Formula	System	Method	Remark	Net s spin on the atom (in its PAW sphere) [electrons]	Net p spin on the atom (in its PAW sphere) [electrons]	Net d spin on the atom (in its PAW sphere) [electrons]
amorphous InGaZnO4	In atom (neighbours O at 2.06, 2.22, 2.31 and 2.41 Å; H at 1.88 Å; nearest metal Ga at 3.28 Å; 1.77 Å from the defect) at an O vacancy with one H 2.9 Å away (charge 0; as H on metal; the missing O was bonded to 3 In and 1 Ga; the metals nearest to the vacant site are In at 1.8 Å, In at 2.2 Å, Ga at 2.2 Å, In at 3.4 Å and In at 3.6 Å)	LAK on r²SCAN geometries	a learned potential made the glass; it may ionize in a larger cell; this form is never the stable one in HSE06	0.049	0.050	0.007